Within r2SCAN+rVV10, FeBa2Se3 (No. 62) is found to have a 5p-projected electron count per Ba site in the occupied bands of 6.0, an occupied Ba 5p band centre relative to the VBM of -13.30 eV, a 3d-projected electron count per Fe site in the occupied bands of 6.4, an occupied Fe 3d band centre relative to the VBM of -3.31 eV, a 4p-projected electron count per Se site in the occupied bands of 5.3 and an occupied Se 4p band centre relative to the VBM of -2.72 eV.
Sc4Sb2PSe (No. 10) was studied in r²SCAN, where its imaginary dielectric function ε2 (interband only) at 3 eV equals 12 and its imaginary dielectric function ε2 (interband only) at 5 eV equals 8.0.
Within r²SCAN, AgCu2La3 (No. 123) is found to have a Drude plasma frequency of 4.76 eV, a Fermi-surface rms average of vF of 5.67 ×10⁵ m/s, a ρ·λ of 12.6 ×10⁻¹⁶ Ω m², a smallest principal plasma frequency of 4.06 eV, a largest principal value of ωp of 5.08 eV and a ρ × λ (best axis) of 11.3 ×10⁻¹⁶ Ω m².
Ga2Er (No. 191) was studied in r²SCAN, where its electric field gradient (EFG) Vzz at gallium nuclei equals 0.60 ×10²¹ V/m², its asymmetry parameter of the electric field gradient at Ga equals 0.00, its absolute value of eQV_zz/h at the gallium nucleus equals 2.49 MHz and its highest Ga NQR frequency equals 1.24 MHz.
Sn3RhNb12 (No. 47) was studied in r²SCAN, where its N_4d(EF) of Nb in states/(eV·Nb atom) equals 0.95, its N_4d(EF) of Rh in states/(eV·Rh atom) equals 0.47, its N_5s(EF) of Sn in states/(eV·Sn atom) equals 0.020 and its N_5p(EF) of Sn in states/(eV·Sn atom) equals 0.18.
clinoatacamite Cu2O3H3Cl was studied in r2SCAN shifted to the HSE06 gap, where its refractive index (589 nm, 29° from c) equals 1.82, its index of refraction for b-polarized light (589 nm) equals 1.88 and its index of refraction at 589 nm along a principal axis tilted 56° from a equals 1.90. Experimentally, it has a refractive index of 1.842 (clinoatacamite, at 589 nm, middle principal value).
In5RhYb (No. 123) was studied in r²SCAN, where its 450 nm reflectance equals 63 %, its 550 nm reflectance equals 61 %, its 633 nm reflectance equals 64 % and its 650 nm reflectance equals 64 %.
Within r²SCAN, Zn2Ag7Mg3 (No. 139) is found to have a volume-normalized absorption cross section of a small nanosphere in water (400–700 nm) of 19 μm²/μm³ and a volume-normalized absorption cross section of a small nanosphere in water (700–1350 nm) of 0.86 μm²/μm³.
Within r²SCAN, Mg4AgIn7 (C2/m) is found to have a ρλ along the worst axis of 13.2 ×10⁻¹⁶ Ω m².
K2Y4Sn2S11 (P4/ncc) was studied in r2SCAN+rVV10, where its splitting of the top two valence bands equals 0.00 eV.
AlMgSr (No. 44) was studied in r²SCAN, where its net magnetization equals 0.05 Bohr magnetons per atom.
Ca2GaAlO5 (Cmc21) was studied in r²SCAN, where its me* along a equals 0.33 m₀, its electron effective mass along the b axis equals 0.43 m₀ and its electron effective mass me* along the c direction equals 0.46 m₀.
SbTeSe3 (No. 11) was studied in r2SCAN+rVV10, where its unscreened Drude plasma energy equals 2.88 eV, its lowest unscreened intraband plasma energy over electric-field directions equals 1.43 eV, its lowest bulk plasmon energy equals 7.45 eV, its absorptance averaged over the solar spectrum in the opaque limit equals 51 %, its light transmittance τv of a 10 nm layer equals 40 % and its hyperbolic bandwidth equals 0.00 eV.
Within r2SCAN+rVV10, Tl2Li3I5 (No. 12) is found to have a nearest-neighbour bond length d(Li–I) of 2.71 Å and a nearest-neighbour bond length d(Tl–I) of 3.51 Å.
Within r²SCAN, Y3ScAg2 (P4/mmm) is found to have a shear modulus G of 31.4 GPa, an elastic modulus of 80.2 GPa, a Poisson ratio of 0.28, a density ρ of 5.64 g/cc, a bulk modulus of 60.3 GPa and a universal anisotropy index A^U of 0.14.
CuPdLaGe2 (No. 119) was studied in r²SCAN, where its average volume per atom equals 18.9 A^3/atom.
VAgS2 (No. 187) was studied in r2SCAN+SOC, where its orbital moment μL of V for spins parallel to the a axis equals -0.011 μ_B and its V orbital moment for magnetization along [120] equals -0.007 μ_B.
Er2RuIn (P4/mmm) was studied in r²SCAN, where its unscreened Drude plasma energy equals 4.56 eV, its lowest unscreened intraband plasma energy over electric-field directions equals 4.15 eV, its lowest bulk plasmon energy equals 12.88 eV, its absorptance averaged over the solar spectrum in the opaque limit equals 45 %, its light transmittance τv of a 10 nm layer equals 27 % and its hyperbolic bandwidth equals 0.00 eV.
Tin-119 Mössbauer spectra of SnPd8Fe2 (No. 12) was studied in r²SCAN, where its δ(Sn) relative to CaSnO3 or SnO2 equals 1.51 mm/s, its Sn quadrupole splitting equals 0.64 mm/s, its electric field gradient (EFG) Vzz at tin nuclei equals -7.67 ×10²¹ V/m² and its asymmetry parameter of the electric field gradient at Sn equals 0.12.
Within r²SCAN, Ga5In2Ag4 (No. 71) is found to have a 4d-projected electron count per Ag site in the occupied bands of 9.7, a centroid of the occupied Ag 4d PDOS (EF = 0) of -5.45 eV, a 5s-projected electron count per In site in the occupied bands of 1.3, a centroid of the occupied In 5s PDOS (EF = 0) of -5.00 eV, a 5p-projected electron count per In site in the occupied bands of 1.9 and a centroid of the occupied In 5p PDOS (EF = 0) of -3.71 eV.
Mn5Rh3 (Cmmm) was studied in r²SCAN, where its unscreened Drude plasma energy equals 3.07 eV, its lowest unscreened intraband plasma energy over electric-field directions equals 2.88 eV, its lowest bulk plasmon energy equals 9.91 eV, its absorptance averaged over the solar spectrum in the opaque limit equals 40 %, its light transmittance τv of a 10 nm layer equals 14 % and its hyperbolic bandwidth equals 0.00 eV.
Within r2SCAN+rVV10, PdNiTe6 (No. 148) is found to have a 5p-projected electron count per Te site in the occupied bands of 4.1 and a centroid of the occupied Te 5p PDOS (EF = 0) of -3.50 eV.
RhYSi3 (No. 107) was studied in r²SCAN, where its Drude plasma frequency equals 4.36 eV, its Fermi-surface rms average of vF equals 6.54 ×10⁵ m/s, its ρ·λ equals 17.9 ×10⁻¹⁶ Ω m², its smallest principal plasma frequency equals 4.05 eV, its largest principal value of ωp equals 4.51 eV and its ρ × λ (best axis) equals 17.4 ×10⁻¹⁶ Ω m².
Li4NiFeO6 (C2) was studied in HSE, where its maximum magnitude of the atomic-sphere moment μ(Fe) equals 1.82 μ_B.